Calculated properties

- Sr<sub>2</sub>AuBiO<sub>6</sub> (space group C2/m): HSE06 (remark: doubtful) electron band mass 0.61 m₀
- Sn<sub>2</sub>GeZnO<sub>4</sub> (space group Pm): GAM electron band mass 0.35 m₀
- Ga5Al3As8 (space group R3m): PBEsol electron band mass 0.05 m₀
- chalcopyrite silver gallium sulfide (space group I-42d), -1.6% biaxial strain parallel to (110): HSE06 electron band mass 0.19 m₀